* (100) MnCuCs₂Cl₆ surface (space group I4/mmm, tetragonal), slab thickness = 10.8 Å: hybrid DFT (HSE06) largest single-site spin moment (m_max) 4.462 μB
* K2OsBr6 (space group C2/m), (001) surface, 17.8 Å film: HSE12 largest single-site spin moment (m_max) 1.517 μB